DFT results

formula & system & theory & remark & result \\
\hline
AlMe3 adsorbed on fluorinated bixbyite In2O3(111), with 3.4 bridging F per nm² & coverage 0.56 per nm², intact & r2SCAN+rVV10 & not checked against measurements; counts from the monomer, though the vapour can be largely dimers; at best metastable, as a reacted form is lower in r2SCAN+rVV10 & adsorption energy E_ads (negative = exothermic) -2.07 eV \\
aqueous conversion of [CoF3(OH)(H2O)2]⁻ (octahedral, singlet) to [CoF3(OH)(H2O)]⁻ (trigonal bipyramidal, quintet) & water in the balanced reaction taken as liquid & r2SCAN-D4/SMD//B3LYP-D4 with no outer waters & not checked against measurements; a species may have a lower form & ΔG⦵ at 25 °C -27.9 kJ mol⁻¹ \\
substitutionally doped 2H-MoSe2 (P63/mmc, Ta on Mo, site fraction 12.5%, N_Ta = 2.0×10²¹ cm⁻³) & layered bulk, periodic dopants (q = 0), undoped r2SCAN+rVV10 cell, w/o SOC & LAK on r2SCAN+rVV10 geometries & not checked against measurements & band velocity at E_F normalised to the undoped value after correction for band folding by the dopant array 1.02; unfolded-band spectral weight at k_F 83 %; Ta character of the band at the Fermi surface 6.8 %; replaced-atom character of the undoped band at the Fermi surface 9.4 % \\
bond scission of adsorbed Al(CH3)Cl that gives AlCl* and CH3* on the Al-terminated (100) surface of RuAl & - & optB88-vdW//rev-vdW-DF2 & this method puts whole depositions too far uphill & reaction energy for separately adsorbed reactants and products 0.32 eV \\
tetragonal PTO & molybdenum substitutional on lead (Mo_{Pb}) & HSE06 & less sure for a partly filled d or f shell; the host's gap is unsure & charge-state transition level (4+/3+) referenced to the VBM 0.85 eV; charge-state transition level (4+/3+) under the CBM 2.30 eV; charge-state transition level (3+/2+) referenced to the VBM 1.51 eV; charge-state transition level (3+/2+) under the CBM 1.64 eV \\
monoclinic hafnia & magnesium substitutional on hafnium (Mg_{Hf}), charge state -2 & PBEsol & - & d(Mg–O) to the closest O atom 2.02 Å; Mg–O stretching force constant for the nearest O atom 3.3 eV/Å²; Mg–O distance to the 2nd nearest O atom 2.07 Å; k_stretch(Mg–O) for the 2nd closest O atom to Mg 1.9 eV/Å²; separation between magnesium and its 3rd closest neighbouring oxygen atom 2.14 Å; spring constant for stretching between magnesium and the 3rd closest oxygen atom 0.7 eV/Å² \\
beta-gallium(III) oxide & arsenic substitutional on oxygen (As_{O}), 3-fold Ga-coordinated O site, mean distance 1.91 Å, total magnetic moment 0 μB for q = +1 and 1 μB for q = 0, metastable configuration for q = +1 & r2SCAN & a lower electronic state was found; one charge is never the lowest (negative U); one vibration describes it poorly; from an extrapolated curve; such barriers missed their lab check, and real ones can be far lower & ΔE_b for electron capture, q = +1 (classical, from potential energy curves along the configuration coordinate) 0.16 eV; Marcus barrier height for electron trapping at the defect with charge +1 0.05 eV \\
SiO2 on the polar faces of 4H-SiC (model 2) & O atom (bonded to 2 Si at 1.63 to 1.64 Å with an angle of 125°; 3.1 Å from the defect's centre; 2.6 Å into the amorphous SiO2 from the interface at the Si face (0001) of 4H-SiC) at a Si dangling bond (backed by three C) with added F (charge 0; 0.1 Å into the 4H-SiC from the interface at the Si face (0001) of 4H-SiC) in a stack & HSE06 ΔSCF & atoms' shifts narrowly missed their lab check; one small model of the interface & XPS binding-energy shift of O 1s from the same atom's defect-free value -0.13 eV \\